Simulation summary

r²SCAN+rVV10 predicts that triclinic C$_{22}$H$_{24}$Eu$_{2}$O$_{16}$ in P$\bar{1}$ has a linear pressure coefficient of E$_{g}$ of 57.6 meV/GPa, a calculated band gap volume deformation potential of -1.59 eV, a calculated derivative of the smallest direct gap with respect to ln V of -1.90 eV, a fractional change in magnetic moment per fractional change in volume of 0.11 and a bulk modulus of 27.6 GPa.
DFT (r2SCAN) gives trigonal Pu$_{2}$SmO$_{6}$ in P$\bar{3}$m1 a site-projected moment m(Pu), neglecting 4f moments of 3.23 Bohr magnetons.
hybrid DFT (HSE06) gives orthorhombic SnAsO$_{4}$F in Pnma a calculated bandgap of 4.2 eV.
r²SCAN+rVV10 gives orthorhombic ZnGdRbTe$_{3}$ in Cmcm a calculated derivative of the smallest direct gap with respect to ln V of 0.79 eV, a fractional change in magnetic moment per fractional change in volume of 0.01 and a bulk modulus of 21.4 GPa.
DFT (r2SCAN) predicts that orthorhombic In$_{2}$RhY in Cmcm has a density of states at the Fermi energy of 0.55 per eV per atom.
DFT (r2SCAN) predicts that orthorhombic LiCl·H$_{2}$O in Cmcm has an energy separation ΔE to the next valence band of 0.00 eV.
DFT (r2SCAN) gives tetragonal Zn$_{2}$Pd$_{2}$Ca in I4/mmm a color coordinate L* of 85, a CIELAB a* (+ red, − green) of 3, a color parameter b* of 12 and a C* of 12.
DFT (r2SCAN) gives orthorhombic dihafnium nitride in Pnnm a Hf 5d PDOS at E$_{F}$ (states/eV/Hf atom) of 0.47 and a N 2p PDOS at E$_{F}$ (states/eV/N atom) of 0.087.
DFT (r2SCAN) predicts that Sr2La2MgTi3O12 in P1 has a K/G of 1.79, a longitudinal wave velocity of 7.02 km s⁻¹, a shear wave velocity of 3.97 km s⁻¹, an average speed of sound of 4.42 km s⁻¹, a Θ$_{D}$ of 574 K and a minimal lattice thermal conductivity (k$_{min}$) of 1.6 W/(m K).
r²SCAN shifted to the HSE06 gap predicts that monoclinic Sr$_{2}$NaIO$_{6}$ in P2$_{1}$/c has a n(0) of 1.78, an ε$_{inf}$ of 3.18, a refractive index at 589 nm of 1.80, a long-wavelength birefringence of 0.009, a Δn(589 nm) of 0.010 and an Abbe no. of 50.
DFT (r2SCAN) gives Nb4RhC2 in Cmcm a calculated bandgap of 0.0 eV.
r²SCAN+U gives Ho2CuB4O10 in P21/c an energy separation between the spin-up and spin-down valence band maxima of 0.12 eV and a fully spin-polarised energy range at the bottom of the conduction band of 3.33 eV.
DFT (r2SCAN) gives rhombohedral Rh$_{3}$Ca$_{2}$Li in R$\bar{3}$m a volume-normalised absorption cross-section of a small spherical particle in water over 400–700 nm of 15 μm²/μm³ and a volume-normalised absorption cross-section of a small spherical particle in water over 700–1350 nm of 3.0 μm²/μm³.
DFT (r2SCAN) gives orthorhombic AlAg$_{5}$Mg$_{2}$ in Pbam an imaginary part of the interband dielectric function at 3 eV of 7.5 and an imaginary part of the interband dielectric function at 5 eV of 2.7.
hybrid DFT (HSE06) gives K4ICl3 in Cmmm a calculated bandgap of 5.2 eV.
DFT (r2SCAN) predicts that Hf2Au6In in C2/m has a reflectance at 450 nm of 50 %, a reflectance at 550 nm of 52 %, a reflectance at 633 nm of 55 % and a reflectance at 650 nm of 56 %.
r²SCAN+rVV10 predicts that monoclinic La$_{2}$CaSrTe$_{4}$ in P2/m has an unsigned quadrupole coupling constant (QCC) of Ca of 0.055 MHz and a position of the highest-frequency peak in the calcium NQR spectrum of 0.012 MHz.
r²SCAN+rVV10 predicts that monoclinic TmRbGeTe$_{3}$ in P2$_{1}$/m has a b-axis electron effective mass of 0.13 m_e, a m$_{n}$* at 5° to the bc-plane normal of 1.5 m_e and a m$_{e}$* at 5° from c of 5.6 m_e.
DFT (r2SCAN) predicts that Zr9Mo4Ni in P63/mmc has a width of the hyperbolic frequency range of 0.00 eV and an absorptive part ε$_{2}$ of the interband dielectric function averaged from 800 to 2500 nm of 60.
r²SCAN+rVV10 gives trigonal Sb$_{4}$SiTe$_{7}$ in P$\bar{3}$m1 a G of 23.2 GPa, a Young's modulus (Y) of 56.7 GPa, a Poisson's ratio of 0.22, a density of 6.23 g cm⁻³, a bulk modulus of 31.7 GPa and a universal anisotropy index (5G_V/G$_{R}$ + K$_{V}$/K$_{R}$ − 6) of 1.4.
DFT (r2SCAN) gives SrZrSi2O7 in C2 a mean net atomic charge of Sr from Bader analysis of 1.66 e, a mean net atomic charge of Zr from Bader analysis of 2.76 e, a mean net atomic charge of Si from Bader analysis of 3.32 e and a mean net atomic charge of O from Bader analysis of -1.58 e.
r²SCAN+U shifted to the HSE06 gap gives KCoP3O9 in P-6c2 a direct absorption onset at α = 1 μm⁻¹ of 5.90 eV, a calculated offset of the absorption onset above the band gap of 0.84 eV, a direct absorption onset at α = 10 μm⁻¹ of 8.35 eV, a direct absorption coefficient at 589 nm of 0.00 per μm and an ideal solar cell efficiency for a 0.5 μm thick absorber with direct absorption only of 0.0 %.
DFT (r2SCAN) predicts that cubic Pu$_{3}$PbTl$_{4}$O$_{12}$ in Im$\bar{3}$m has a formation energy of -2.0 eV/atom.
DFT (r2SCAN) predicts that Sc4Rh3Al in P4/mmm has a real part of the dielectric constant at a wavelength of 633 nm of -2.7 and an optical dielectric constant (imaginary part, 633 nm) of 8.9.